{"compound": "NiMnS₃", "space_group": "R3̄, #148", "method": "r²SCAN", "mean Bader charge (Ni) [e]": 0.84, "mean Bader charge (Mn) [e]": 1.31, "mean Bader charge (S) [e]": -0.72}
{"compound": "Pt₃Te₈", "space_group": "R3̄, #148", "method": "r2SCAN+rVV10", "mean Bader charge (Pt) [e]": -0.46, "mean Bader charge (Te) [e]": 0.17}